With r²SCANh, we obtain for Li3TaS4 (I-42m) a formation energy of -1.3 eV per atom.
With an optimally tuned hybrid, we obtain for β-Li3PO4 (Pmn21) a computed band gap of 10.3 eV. Experimentally, Li3PO4 (γ, Pnma) has a band gap of 8.0 eV (single crystal).
Calculations on MnSe (P-43m) with r²SCAN+rVV10 yield a net magnetic moment of 1.2 μB per atom.
Calculations on inverse spinel magnesium ferrite (Imma) with r²SCAN+U yield a net magnetic moment of 0.0 μB per atom. Measurements on MgFe2O4 (spinel, Fd-3m) find a saturation moment per atom of 0.157 μB (0 K).
With r2SCAN, we obtain for LiMgFeH7 (C2221) a density of 2.30 g/cm³, an energy above competing phases of 36 meV/atom and a cohesive energy of 2.65 eV/atom.
With r2SCAN, we obtain for Li3Al2 (R-3m) a computed band gap of 0.0 eV.
Calculations on ordered Cs0.5Na0.5Br (P4/mmm) with r²SCAN+rVV10 yield a volume of 38 Å³ per atom.
Calculations on CrNbVO6 (P-421m) with r²SCAN+U yield a volume of 11 Å³ per atom.